First-principles data

Compound & Symmetry & System & Method & Remark & Substitutional energy [eV] \\
\hline
tetragonal lutetium dihydride & I4/mmm & Y incorporated on the Lu sublattice, under -2% of biaxial strain in the (001) plane, 1 in 8 & PET-MAD-S 1.6 (machine-learned potential) & - & -0.03 \\
trigonal selenium & - & P on a lattice site, 1 in 27 & PBE+D3(BJ) & doubtful: it relaxed to a cell whose proportions differ from the given one's by over 8% & 0.50 \\
trigonal GaIn$_2$As$_2$Sb & P3m1 & Te incorporated on the As sublattice (next to 4 In), 1 in 8 & PBE & - & 0.09 \\
montroydite (mercuric oxide) & - & N incorporated on the O sublattice, 1 in 16 & MACE-MPA-0+D3(BJ) (machine-learned potential) & - & 3.64 \\